* Pt4B [P4/nmm]: r2SCAN meta-GGA formation energy from the elements -0.1 eV per atom
* GaNbTi$_{3}$Ge$_{7}$ [Imm2]: r2SCAN meta-GGA formation energy from the elements -0.4 eV per atom
* TiAs2O7 [C2/c]: r2SCAN meta-GGA formation energy from the elements -1.9 eV per atom
* Zn$_{4}$Pd$_{4}$NiCa [P4/m]: r2SCAN meta-GGA formation energy from the elements -0.5 eV per atom
* MgSrO$_{2}$ [P4/mmm]: r²SCAN+U formation energy from the elements -2.7 eV per atom
* Cu$_{22}$MnCa$_{6}$ [Fm-3m]: r2SCAN meta-GGA formation energy from the elements -0.1 eV per atom
* Zn$_{3}$Hg$_{2}$Rh$_{4}$H [I4/mmm]: DFT (PBEsol) formation energy from the elements -0.2 eV per atom
* Sn$_{2}$Hf$_{4}$N$_{3}$ [R-3m]: r2SCAN meta-GGA formation energy from the elements -1.2 eV per atom
* B$_{6}$N$_{5}$ [P2$_{1}$/c]: r2SCAN meta-GGA formation energy from the elements -1.1 eV per atom
* SnInTe$_{3}$ [R3m]: r2SCAN meta-GGA formation energy from the elements -0.3 eV per atom
* NaBi3O3SICl [P21/m]: r²SCAN+rVV10 formation energy from the elements -1.3 eV per atom
* In$_{7}$Cd$_{15}$HgCu$_{8}$BS$_{32}$ [P1]: HSE06 hybrid DFT formation energy from the elements -0.7 eV per atom
* Pd$_{5}$GeTe$_{2}$ [I4/mmm]: r2SCAN meta-GGA formation energy from the elements -0.4 eV per atom
* Sn$_{4}$Co$_{7}$Zr$_{4}$ [I-42m]: r2SCAN meta-GGA formation energy from the elements -0.4 eV per atom
* LiCa4LaMg2S8 [C2/m]: r2SCAN meta-GGA formation energy from the elements -2.1 eV per atom
* Sn$_{8}$Ti$_{3}$GeO$_{16}$ [C222]: r2SCAN meta-GGA formation energy from the elements -2.0 eV per atom
* diopside-type MgCaGe$_{2}$O$_{6}$: r2SCAN meta-GGA formation energy from the elements -2.5 eV per atom
* Tl$_{2}$GeO$_{3}$ [P2$_{1}$], no spin: HSE06 hybrid DFT formation energy from the elements -1.2 eV per atom
* ErCsO$_{2}$ [P6$_{3}$/mmc]: r2SCAN meta-GGA formation energy from the elements -2.9 eV per atom
* Li3Ga2N3 [R-3m]: HSE06 hybrid DFT formation energy from the elements -0.5 eV per atom
* Hf15Pb6C10 [P-3m1]: r2SCAN meta-GGA formation energy from the elements -0.8 eV per atom
* Mg$_{2}$ThNaP$_{2}$N [P4/nmm]: r²SCAN+rVV10 formation energy from the elements -1.2 eV per atom
* CuTiGe [P-62m]: r2SCAN meta-GGA formation energy from the elements -0.5 eV per atom
* Sn$_{7}$Li$_{3}$Te$_{10}$ [P4/mmm]: r2SCAN meta-GGA formation energy from the elements -0.4 eV per atom
* niobium digermanide [Pnma]: DFT-LDA formation energy from the elements -0.3 eV per atom [experiment: NbGe2 (hexagonal, P6222): formation enthalpy -87.1 kJ/mol (298 K, derived from disproportionation temperature and thermodynamic data)]
* CuNiCe [Pnma]: r2SCAN meta-GGA formation energy from the elements -0.2 eV per atom
* Y6HfN6F2 [R-3m]: r²SCAN+rVV10 formation energy from the elements -2.4 eV per atom
* Zr$_{2}$Sc$_{2}$N$_{3}$ [C2/m]: r2SCAN meta-GGA formation energy from the elements -1.8 eV per atom
* MgAg$_{15}$SiP$_{15}$N$_{32}$ [P1]: r²SCANh formation energy from the elements -0.3 eV per atom
* GaNi$_{4}$Si$_{7}$ [P-43m]: DFT-LDA formation energy from the elements -0.5 eV per atom
* CaB$_{2}$C$_{2}$ [P4/mbm]: r2SCAN meta-GGA formation energy from the elements -0.4 eV per atom
* Ti$_{30}$N$_{31}$ [P3m1]: r2SCAN meta-GGA formation energy from the elements -1.9 eV per atom